With RPBE//r2SCAN+rVV10, we obtain for the etch step (*Ge)2GeF2 + HF(g) → (*Ge)GeF3 + *GeH (HF breaking the Ge-Ge back bond; once the site has reacted with 1 HF) on H-terminated Ge(100)-(2×1) (one H per dimer atom) (computational cell spanning 1.28 nm² in the surface plane) (remark: not checked against measurements) an adsorption energy before reaction (negative if bound) of -0.13 eV and a reaction energy (from the separated reactants to the product) of 0.29 eV.
Calculations on the transition state of the gas-phase ligand exchange Pt(CH3)3Cp + BH3 → PtH(CH3)2Cp + BH2CH3 (reaction path with 2S+1 = 1) with ωB97X-D3(BJ) yield a B-C distance (forming bond) of 2.20 Å and a B-C Mayer bond order (forming bond) of 0.28.
With RPBE//rev-vdW-DF2, we obtain for W2B (space group I4/mcm) (remark: not checked against measurements) a harmonic free energy of formation at 200 °C of -0.282 eV/atom, a harmonic free energy of formation at 300 °C of -0.285 eV/atom and a harmonic free energy of formation at 400 °C of -0.288 eV/atom.
With B2GP-PLYP-D3(BJ)//ωB97X-D3(BJ), we obtain for gaseous GeMe2(NH2) (name: amidodimethylgermanium) (remark: not checked against measurements) a vertical ionization energy of 6.96 eV, an adiabatic ionization energy of 5.91 eV, a vertical electron affinity of 0.47 eV, an adiabatic electron affinity of 1.17 eV and an anion vertical detachment energy of 1.92 eV.
Calculations on the gas-phase dissociative electron attachment e⁻ + PdH2 → PdH + H⁻ with B2GP-PLYP-D3(BJ)//ωB97X-D3(BJ) (remark: not checked against measurements; a species has a lower, rearranged form) yield a thermochemical threshold energy at 0 K of 0.55 eV.
With DFT (r2SCAN), we obtain for the (C_O + C_Si) complex in alpha-quartz silica (space group P3₂21) (charge +2, C1 symmetry, local vibrational mode: the 2nd highest of 4, mainly a stretch of O-C) (remark: its lab check passed, but had no case like this) a harmonic wavenumber of 1554 cm-1, a harmonic wavenumber (¹³C in place of ¹²C at both of the defect's C) of 1519 cm-1 and a harmonic wavenumber (¹⁸O in place of ¹⁶O at an O 1.25 Å from the defect's C) of 1520 cm-1.
Calculations on an O atom (neighbours Ga at 1.80 Å (which has 4 O), Zn at 1.92 Å (4 O), In at 2.08 Å (5 O)) in non-crystalline In–Ga–Zn oxide with [In]:[Ga]:[Zn] = 1:1:2 (quenched, defect-free, sample ID 2, 1 eV broadening applied, energy calibrant: measured ZnO peak) with r2SCAN with half a core hole (remark: not checked against measurements; a learned potential made the glass) yield a peak cross-section of the O K-edge absorption (the only peak) of 1.36 Mb.
With DFT (PBEsol), we obtain for a single Mo atom adsorbed on V(110) a distance to the nearest V atom (at the easiest hop's saddle) of 2.20 Å, a height above the clean surface's outermost atom (at the easiest hop's saddle) of 1.65 Å, a Bader charge (at the easiest hop's saddle) of -0.40 e and a magnitude of its Hirshfeld spin moment (at the easiest hop's saddle) of 0.00 μB.
Calculations on P21/c HfO₂ co-doped with 12.5% Y and 6.25% Ti on the cation sublattice, charge-compensated by vacancies on 3.12% of O sites (cell and ions relaxed to zero stress, single Hf₂₆Y₄Ti₂O₆₂ SQS cell) with r2SCAN+rVV10 yield an effective coordination number of O of 3.3 and a mean bond length of O of 2.118 Å.
Calculations on the reaction MoCl5 → MoCl4* + Cl* at a full inhibitor layer of butylphosphonic acid (bound by BuPO3H2 + OH* → PC4H10O3* + H2O; 4.5 per nm²), less one molecule per cell, on hydroxylated monoclinic ZrO₂ (1̄11) surface with a bridging OH density of 4.5 nm⁻² (cell footprint 1.33 nm²) with r2SCAN+rVV10 (remark: an unconfirmed saddle; the reference layer relaxed to a lower form) yield a Bader charge of the reacting Zr atom at the transition state of 2.63 e, a Bader charge of the reacting O atom at the transition state of -1.20 e, a Bader charge of the reacting Mo atom at the transition state of 2.13 e and a Bader charge of the reacting Cl atom at the transition state of -0.58 e.
With r2SCAN+rVV10, we obtain for bis(ethylcyclopentadienyl)ruthenium adsorbed on a full inhibitor layer of benzaldehyde (bound by benzaldehyde → C7H5O* + ½ H2; 2.5 per nm²), less one molecule per cell, on bare Ru(0001) (1.57 nm² cell) (remark: not checked against measurements) a molecular adsorption energy (negative if bound) of -1.23 eV.
Calculations on a surface O atom (bonded to H, and to Zr of the adsorbate; accepting an H bond from O, donating an H bond to O; 1.5 Å below the adsorbate-free surface's top heavy atom) beside the adsorbed product of the step O-Zr(NEtMe)3* + H2O → O-Zr(NEtMe)2(OH)* + HNEtMe (earlier: Zr(NEtMe)4 binds at O-H and loses NEtMe as HNEtMe) on OH-terminated amorphous InGaZnO₄ (6.9 OH nm⁻²) (adsorbate coverage of 0.86 per nm²) with r2SCAN ΔSCF on r2SCAN+rVV10 geometries (remark: its lab check passed, but had no case like this; one small patch, and a learned potential made the glass; the surface is metastable, as it has a lower form; the product may have lower forms) yield a core-level O 1s binding energy (from the vacuum level of the adsorbate-free surface, calibrated to one measured line) of 535.54 eV, a core-level O 1s binding-energy shift (relative to the substrate's own line) of 0.99 eV, an initial-state part of the O 1s shift (relative to the substrate's own line) of 0.13 eV and a final-state (screening) part of the O 1s shift (relative to the substrate's own line) of 0.86 eV.
Calculations on gaseous GeH(NH2)2⁺ (singlet, cation of: diamidohydridogermanium) with ωB97X-D3(BJ) yield a Ge-H distance (center to ligand) of 1.507 Å, a Ge-N distance (center to ligand) of 1.738 Å, a H-Ge-N angle of 121 degrees and a N-Ge-N angle of 119 degrees.
Calculations on an O atom (bonded to 2 In, 1 Ga and 1 Zn; 2.59 Å from the defect) at an O vacancy holding one H (charge -1; as H on metal; the missing O was bonded to 2 In and 1 Zn; nearest metals In at 2.0 Å, Zn at 2.3 Å, In at 2.5 Å, Ga at 2.8 Å and Ga at 3.4 Å) in non-crystalline In–Ga–Zn oxide with [In]:[Ga]:[Zn] = 3:2:1 with DFT (r2SCAN) (remark: such values missed their lab check; a learned potential made the glass; it may ionize in a larger cell; metals trap two of the electrons, and in HSE06 such forms are almost never as stable as charge +1) yield a quadrupole coupling C_Q of ¹⁷O of -3.44 MHz and a field-gradient asymmetry η of 0.75.
With r2SCAN+rVV10, we obtain for P21/c Hf₀.₅Zr₀.₅O₂ co-doped with 12.5% Gd and 6.25% Ce on the cation sublattice, charge-compensated by vacancies on 3.12% of O sites (cell and ions relaxed to zero stress, single Hf₁₃Zr₁₃Gd₄Ce₂O₆₂ SQS cell) a mean Bader charge of Gd of 2.21 e, a mean Bader charge of Hf of 2.71 e, a mean Bader charge of Zr of 2.67 e, a mean Bader charge of Ce of 2.38 e and a mean Bader charge of O of -1.35 e.
With ωB97X-D3(BJ), we obtain for the post-reactive complex for In(CH₃)₃ + BCl₃ → In(CH₃)₂Cl + BCl₂CH₃ (ligand exchange, gas phase) (spin multiplicity 1) a B-C distance (bond that the reaction forms) of 1.58 Å and a B-C Mayer bond order (bond that the reaction forms) of 1.26.
Calculations on gaseous Ni(OH)(acac)⁺ (doublet, cation of: (acetylacetonato)(hydroxo)nickel) with ωB97X-D3(BJ) (remark: a ground state's spin is unsure) yield a zero-point energy of 3.383 eV.
With rev-vdW-DF2, we obtain for the reaction N2* → 2 N* on Al/Ni-terminated NiAl(110) (remark: this method missed its lab check) an activation barrier from the adsorbed reactant of 1.91 eV and an energy of the transition state relative to the gas-phase reactant of 1.75 eV.
Calculations on R3c-LiTaO₃, 180° wall on (112̄0) (Y wall, both axes perpendicular to the polar direction strained by +1%) with r2SCAN+rVV10 (remark: not checked against measurements) yield a calculated band gap (of a single domain, on the supercell's k-mesh) of 4.38 eV, a calculated band gap (with the walls, on the supercell's k-mesh) of 4.06 eV, a valence band edge relative to a single domain's of 0.05 eV and a conduction band edge relative to a single domain's of -0.27 eV.
With hybrid DFT (HSE06), we obtain for the (N_C + V_Si) complex in 4H-silicon carbide (ground-state structure at each charge state q) (remark: not checked against measurements) a lowest principal value of the elastic dipole (positive if it expands the crystal) (charge 0) of -3.3 eV, a middle principal value of the elastic dipole (positive if it expands the crystal) (charge 0) of -0.7 eV and a highest principal value of the elastic dipole (positive if it expands the crystal) (charge 0) of 7.0 eV.
With PBEsol on rescaled r2SCAN geometries, we obtain for an unsupported 1.24-nm-thick nanosheet with (111) faces, made of copper (space group Fm3̄m) (slab of 6 atomic layers, ordered H adlayer (9 atoms/nm²) on the top surface, 300 K, transport along [12̄1]) (remark: not checked against measurements) a ballistic conductance per width (Fermi level shifted by -0.2 eV) of 13.4 G₀/nm, a ballistic conductance per width (Fermi level shifted by -0.1 eV) of 14.1 G₀/nm, a ballistic conductance per width (Fermi level shifted by +0.1 eV) of 13.9 G₀/nm and a ballistic conductance per width (Fermi level shifted by +0.2 eV) of 13.9 G₀/nm.
Calculations on the reaction N-H* + Hf(OiPr)4 → N-Hf(OiPr)3* + iPrOH (Hf(OiPr)4 = tetraisopropoxohafnium) on AlN(0001) with 75% of the surface Al atoms bearing NH₂ and 25% bearing NH₃ (cell footprint 1.00 nm²) with HSE06-D3(BJ)//r2SCAN+rVV10 (remark: not checked against measurements; the polar slab has an unscreened field) yield a reaction energy (from the separated reactants to the adsorbed products) of -1.73 eV, a reaction energy (from the separated reactants to the separated products) of -1.34 eV and a desorption energy of the gaseous product of 0.40 eV.
Calculations on a Ga atom (bonded to 5 O at 1.88 to 2.06 Å; 4.1 Å into the amorphous In3GaZn2O8 from the interface) in a stack of amorphous Al₂O₃ on an amorphous In₃GaZn₂O₈ substrate with hybrid DFT (HSE06) (remark: one small model of the interface) yield an intrinsic-atomic-orbital (IAO) charge of Ga (ground state) of 1.01 e.
Calculations on the reaction SiPh(OMe)3 → C9H13O3Si* + H* (by C-H scission; SiPh(OMe)3 = trimethoxy(phenyl)silane) on clean molybdenum (110) surface (cell footprint 1.12 nm²) with r2SCAN+rVV10 (remark: crowded by its periodic images) yield a Bader charge of the reacting C atom at the transition state of 0.24 e and a Bader charge of the reacting H atom at the transition state of -0.13 e.